Calculated properties

With PBE, we obtain for beta-tin nitride (P63/m, hexagonal) ([0001] axis strained uniaxially by +1.5%) an energy relative to the unstrained cell of 2.469 meV/atom and a uniaxial stress, positive in tension of 3.011 GPa.